## Ni2Nb4S8Te3Se [P1]
PBEsol results
remark: doubtful: it includes the strain energy of another functional's geometry
mixing enthalpy with respect to C2/m NiNb2S4Se2 and C2/m NiNb2S4Te2: 0.078 meV per atom

## NiNb2S4TeSe [P-1]
PET-OMat-S (machine-learned potential) results
remark: doubtful: it includes the strain energy of another functional's geometry
mixing enthalpy with respect to C2/m NiNb2S4Se2 and C2/m NiNb2S4Te2: 1.719 meV per atom